First-principles data

r2SCAN run on Al₂GaInBSb₅ in Cm, no. 8 finished: energy of mixing from InGaAl3Sb5 and InGaB3Sb5 in the Cm structure = 37.30 meV/atom